N on O's site in amorphous In-Zn oxide (In:Zn = 1:5), at an O site originally bonded to Zn at 1.94 Å, In at 2.09 Å, In at 2.25 Å
functional: r²SCAN
remark: a learned potential made the glass; not checked against measurements, and a related check on crystals missed; the RPA puts such levels lower in energy; one site in one model; may include the glass's own relaxation
transition level below conduction band (+1/-1): 0.14 eV

nitrogen substituting for oxygen in amorphous InGaZnO4 with a low density of 5.24 g/cm³, avg. over sites
functional: DD-PBE0
remark: a learned potential made the glass; not checked against measurements, and a related check on crystals missed; a single hole may be bound too weakly
transition level below conduction band (+1/0): 1.90 eV
transition level below conduction band (0/-1): 1.30 eV
transition level above valence band (+1/0): 1.88 eV
transition level above valence band (0/-1): 2.48 eV

O vacancy occupied by a single H atom in amorphous In-Ga-Zn-O (In:Ga:Zn = 4:1:1), mean over 3 sampled sites with 4 In nearby
functional: HSE06
remark: a learned potential made the glass; not checked against measurements; the RPA puts such levels lower in energy; leaves out sites that trap nothing; some of its traps are shallow in r2SCAN, and may ionise in a larger cell
transition level below conduction band (+1/-1): -1.02 eV
transition level below conduction band (+1/-1, after any downhill hop at each charge): -1.03 eV

molecular O2 interstitial defect in amorphous InZnO (In/Zn = 1/3), site by a void, relaxed structure for q = 0: triplet O2, r(O–Zn) = 2.47 Å at one end, no O–metal bond at the other
functional: HISS
remark: a learned potential made the glass; not checked against measurements, and a related check on crystals missed; one site in one model; includes a lasting rearrangement of the glass
transition level below conduction band (0/-2): 0.84 eV
transition level below conduction band (-1/-2): 0.68 eV

amorphous indium gallium oxide (In:Ga = 1:2 in atomic ratio) with interstitial oxygen, at a site where it rests at charge 0 as a peroxide ion, with O bonded to Ga at 1.90 Å, Ga at 1.97 Å, and O bonded to In at 2.15 Å, In at 2.26 Å
functional: HISS
remark: a learned potential made the glass; not checked against measurements, and a related check on crystals missed; a single hole may be bound too weakly; one site in one model
transition level below conduction band (0/-1): 1.06 eV
transition level below conduction band (-1/-2): 2.13 eV
transition level above valence band (0/-1): 2.90 eV
transition level above valence band (-1/-2): 1.82 eV

H interstitial in amorphous In-Ga-Zn-O (In:Ga:Zn = 3:2:1), mean across samples
functional: HSE06 (relaxed in HSE06)
remark: a learned potential made the glass; not checked against measurements; the RPA puts such levels lower in energy
transition level below conduction band (+1/-1, between each charge's most stable site, counting only the hydride at -1): -0.92 eV

nitrogen substituting for oxygen in amorphous indium gallium oxide with In:Ga = 3:1, O site originally coordinated by two Ga at 1.89 and 1.98 Å and two In at 2.15 and 2.45 Å
functional: HISS
remark: a learned potential made the glass; not checked against measurements, and a related check on crystals missed; a single hole may be bound too weakly; one site in one model
transition level below conduction band (+1/0): 0.39 eV
transition level below conduction band (0/-1): 1.05 eV
transition level above valence band (+1/0): 2.83 eV
transition level above valence band (0/-1): 2.18 eV

interstitial O2 molecule in amorphous In-Ga-Zn oxide (In:Ga:Zn = 2:1:2), site by a void, relaxed structure for q = 0: triplet O2, r(O–Zn) = 2.32 Å at one end, no O–metal bond at the other
functional: HSE06 (relaxed in HSE06)
remark: a learned potential made the glass; not checked against measurements, and a related check on crystals missed; one site in one model; includes a lasting rearrangement of the glass
transition level below conduction band (0/-1): 0.72 eV
transition level below conduction band (-1/-2): 0.61 eV

peroxide defect (q = +2) formed by hole self-trapping in amorphous In-Zn oxide with In:Zn = 2:1, on atoms within a few Å of an O site at the top of the valence band, originally bonded to Zn at 1.91 Å, Zn at 2.13 Å, In at 2.14 Å, In at 2.18 Å
functional: HISS
remark: a learned potential made the glass; not checked against measurements, and a related check on crystals missed; a single hole may be bound too weakly; one site in one model; includes a lasting rearrangement of the glass
transition level below conduction band (+2/+1): 0.82 eV
transition level above valence band (+2/+1): 1.97 eV

nitrogen incorporated in place of oxygen in the amorphous Ga2O3 network, at an O site with original Ga–O bond lengths of 1.82, 1.84 and 1.89 Å
functional: HSE06
remark: a learned potential made the glass; not checked against measurements, and a related check on crystals missed; a single hole may be bound too weakly; one site in one model
transition level below conduction band (+1/0): 0.96 eV
transition level below conduction band (0/-1): 1.46 eV
transition level above valence band (+1/0): 2.48 eV
transition level above valence band (0/-1): 1.98 eV

interstitial O in amorphous In-Ga-Zn oxide (In:Ga:Zn = 2:3:1), at a site where it rests at charge 0 as a peroxide ion, with O bonded to Ga at 2.06 Å, Ga at 2.24 Å, In at 2.28 Å, and O bonded to In at 2.19 Å, In at 2.45 Å
functional: DD-PBE0
remark: a learned potential made the glass; not checked against measurements, and a related check on crystals missed; one site in one model
transition level below conduction band (0/-2): 1.10 eV
transition level above valence band (0/-2): 2.58 eV

peroxide defect (q = +2) formed by hole self-trapping in amorphous Ga-Zn oxide with Ga:Zn = 2:1, on atoms at most a few Å from an O site at the VB maximum, starting bond distances to Ga/Zn/Zn = 1.82/1.90/1.94 Å
functional: DD-PBE0
remark: a learned potential made the glass; not checked against measurements, and a related check on crystals missed; one site in one model
transition level below conduction band (+2/0): 2.84 eV
transition level above valence band (+2/0): 1.78 eV

chlorine substituting for oxygen in amorphous indium gallium oxide with In:Ga = 2:1, O site originally coordinated by two Ga at 1.85 and 1.87 Å and one In at 2.30 Å
functional: HISS
remark: a learned potential made the glass; not checked against measurements; one site in one model; may include the glass's own relaxation; includes a lasting rearrangement of the glass
transition level below conduction band (+1/-1): -0.51 eV

nitrogen substituting for oxygen in amorphous indium zinc oxide with In:Zn = 1:2, originally fourfold-coordinated O site, 2.00 Å to Zn, 2.08 Å to In, 2.09 Å to Zn, 2.09 Å to In
functional: DD-PBE0
remark: a learned potential made the glass; not checked against measurements, and a related check on crystals missed; one site in one model; may include the glass's own relaxation
transition level below conduction band (+1/-1): 0.64 eV
transition level above valence band (+1/-1): 2.14 eV

substitutional F at the O site in a-InGaZnO with In:Ga:Zn = 2:1:1, O site originally coordinated by two Zn at 1.99 and 2.02 Å and two In at 2.15 and 2.17 Å
functional: HISS
remark: a learned potential made the glass; not checked against measurements; one site in one model; includes a lasting rearrangement of the glass
transition level below conduction band (+1/-1): 0.03 eV

substitutional N at the O site in a-InGaZnO with In:Ga:Zn = 1:2:1, O site originally coordinated by two Ga at 1.82 and 1.87 Å and one In at 2.08 Å
functional: HSE06
remark: a learned potential made the glass; not checked against measurements, and a related check on crystals missed; a single hole may be bound too weakly; one site in one model
transition level below conduction band (+1/0): 1.61 eV
transition level below conduction band (0/-1): 0.64 eV
transition level above valence band (+1/0): 1.14 eV
transition level above valence band (0/-1): 2.11 eV

substitutional F at the O site in a-InGaZnO with In:Ga:Zn = 10:1:1, at an O site with original In–O bond lengths of 2.07, 2.10 and 2.16 Å
functional: DD-PBE0
remark: a learned potential made the glass; not checked against measurements; one site in one model; the ion has left its site, so it's more like an interstitial near a neutral vacancy
transition level below conduction band (+1/-1): -0.87 eV

fluorine substituting for oxygen in amorphous indium zinc oxide with In:Zn = 1:1, originally fourfold-coordinated O site, 1.95 Å to Zn, 2.07 Å to In, 2.08 Å to Zn, 2.14 Å to In
functional: HSE06
remark: a learned potential made the glass; not checked against measurements; one site in one model; the ion has left its site, so it's more like an interstitial near a neutral vacancy
transition level below conduction band (+1/-1): -1.39 eV

O interstitial in amorphous In-Ga-Zn-O (In:Ga:Zn = 3:1:1), at a site where it rests at charge 0 as a peroxide ion, with O bonded to In at 2.16 Å, In at 2.19 Å, and O bonded to In at 2.16 Å, In at 2.19 Å, Zn at 2.48 Å
functional: HSE06
remark: a learned potential made the glass; not checked against measurements, and a related check on crystals missed; a single hole may be bound too weakly; one site in one model
transition level below conduction band (0/-1): 0.55 eV
transition level below conduction band (-1/-2): 0.73 eV
transition level above valence band (0/-1): 1.57 eV
transition level above valence band (-1/-2): 1.39 eV

an interstitial O2 molecule in amorphous In2O3, at a site beside a void where it rests at charge 0 as a triplet O2 molecule, with O bonded to In at 2.50 Å, and O bonded to no metal
functional: r²SCAN
remark: a learned potential made the glass; not checked against measurements, and a related check on crystals missed; one site in one model
transition level below conduction band (0/-1): 1.05 eV

interstitial H in amorphous In-Zn oxide (In:Zn = 5:1), 174-atom sample no. 2
functional: HISS
remark: a learned potential made the glass; not checked against measurements
transition level below conduction band (+1/-1, between each charge's most stable site, counting only the hydride at -1): -1.05 eV
transition level below conduction band (+1/-1, between each charge's most stable site): -0.80 eV

amorphous indium gallium oxide (In:Ga = 1:1 in atomic ratio) with interstitial oxygen, at a site where it rests at charge 0 as a peroxide ion, with O bonded to Ga at 1.97 Å, In at 2.23 Å, In at 2.53 Å, and O bonded to Ga at 1.85 Å, In at 2.34 Å
functional: HISS
remark: a learned potential made the glass; not checked against measurements, and a related check on crystals missed; one site in one model
transition level below conduction band (0/-2): 1.27 eV
transition level above valence band (0/-2): 2.27 eV

substitutional N at the O site in a-InGaZnO with In:Ga:Zn = 1:4:1, O site originally coordinated by two Ga at 1.81 and 1.91 Å and one In at 2.12 Å
functional: HSE06 (relaxed in HSE06)
remark: a learned potential made the glass; not checked against measurements, and a related check on crystals missed; one site in one model
transition level below conduction band (+1/0): 0.97 eV
transition level below conduction band (0/-1): 1.22 eV
transition level above valence band (+1/-1): 1.72 eV
transition level above valence band (+1/0): 1.84 eV
transition level above valence band (0/-1): 1.59 eV

interstitial O in amorphous Ga-Zn oxide (Ga:Zn = 5:1), at a site where it rests at charge 0 as a peroxide ion, with O bonded to Zn at 2.05 Å, Ga at 2.11 Å, Ga at 2.34 Å, and O bonded to Ga at 1.83 Å
functional: DD-PBE0
remark: a learned potential made the glass; not checked against measurements, and a related check on crystals missed; one site in one model
transition level below conduction band (0/-2): 2.15 eV
transition level above valence band (0/-2): 2.66 eV

fluorine substituting for oxygen in amorphous indium gallium oxide with In:Ga = 1:5, O site originally coordinated by two Ga at 1.84 and 1.87 Å and one In at 2.09 Å
functional: HISS
remark: a learned potential made the glass; not checked against measurements; one site in one model; includes a lasting rearrangement of the glass
transition level below conduction band (+1/-1): 0.01 eV